Calculations on the Au-In compound Au3In4 (space group C2/m, No. 12) with PBEsol yield a calculated Eg of 0.00 eV. With HSE06, we obtain for Al2SSeTe (space group Cm, No. 8) a calculated Eg of 2.20 eV. Calculations on HfFe2Ge (hafnium iron germanide) (space group Fm-3m, No. 225) with M06-SX yield a calculated Eg of 2.27 eV. With HSE06+D3, we obtain for CIN (space group Pmmn) a calculated Eg of 5.44 eV. With LDA, we obtain for CoSi2 (cobalt silicide) (space group Pnnm, No. 58) a calculated Eg of 0.00 eV. Calculations on Sr3SnTe4 (strontium tin telluride) (space group Pmm2, No. 25) (+1% uniaxial strain along [001]) with HSE06 yield a calculated Eg of 1.30 eV. With BLYP, we obtain for Mg2ZnAs2 (magnesium zinc arsenide) (space group Ibam, No. 72) (+3% uniaxial strain along [001]) a calculated Eg of 0.00 eV. With HSE06, we obtain for SnGeSeTe (space group Pmmm, No. 47) (at 4 GPa) a calculated Eg of 0.00 eV.